Calculated properties

surface reaction cyclo[CCH2CH2CHCHCHCH2CH]* → cyclo[CCH2CHCHCHCHCH2CH]* + H* on a θ-CuAl2(001) surface terminated by Al
functional: optB88-vdW//rev-vdW-DF2
remark: not checked against measurements
ΔE_r (each adsorbed species calculated separately): 0.62 eV

4H-SiC, defect pair of the C self-interstitial and O at an interstitial site (C_i–O_i), 4H polytype, charge -1, spin 1/2, about Cs symmetry, nucleus: C with 1 C at 1.41 Å, 1 O at 1.42 Å and 2 Si at 1.83 to 1.84 Å, part of the defect, 1.41 Å from the atom with the most spin
functional: HSE06
carbon-13 contact hyperfine coupling: -9.52 MHz
axial component b of the carbon-13 hyperfine tensor (A∥ = a + 2b): 9.68 MHz
site spin magnetisation (Voronoi-cell integration): 0.073 electrons
site-projected net spin of p character (PAW sphere): 0.037 electrons

amorphous In-Zn mixed oxide with a molar In-to-Zn ratio of 1:3, O atom (bonded to 1 In and 3 Zn; 3.03 Å from the defect) at interstitial H (charge -1; as a hydroxyl; nearest metals Zn at 2.4 Å, Zn at 2.5 Å, Zn at 2.6 Å, Zn at 2.6 Å and Zn at 2.7 Å)
functional: r2SCAN
remark: such values missed their lab check; a learned potential made the glass; it may ionize in a larger cell; metals trap two of the electrons, and in HSE06 such forms are almost never as stable as charge +1; the sign means little, as η is near 1
¹⁷O quadrupole coupling C_Q (eQV_zz/h): -1.75 MHz
quadrupolar asymmetry: 0.91

amorphous In-Ga-Zn oxide (In:Ga:Zn = 2:1:1), Ga atom (neighbours O at 1.81, 1.84, 1.90 and 2.30 Å; H at 1.69 Å; nearest metal Zn at 2.93 Å; 1.69 Å from the defect) at interstitial H (charge -1; as H on metal; nearest metals Ga at 1.7 Å, Ga at 1.7 Å, Ga at 2.8 Å, Ga at 3.1 Å and Zn at 3.3 Å)
functional: HSE06 on r2SCAN geometries
remark: such values missed their lab check; a learned potential made the glass; usually not the lowest form at this charge; the sign means little, as η is near 1
⁷¹Ga quadrupole coupling constant (C_Q): -19.2 MHz
quadrupolar asymmetry: 0.92